DFT results

PBEsol on HSE06 bands + spin-orbit coupling predicts that ordered Ga0.5Al0.5Te0.5S0.5 [#156] ((0001) in-plane biaxial strain of -2.4%) has an orientation-averaged electron mobility at 300 K of 57.89 cm²/(V s), an average electron mobility in the strained plane at 300 K of 51.50 cm²/(V s) and a μ_n (300 K, normal to strain plane) of 70.67 cm²/(V s).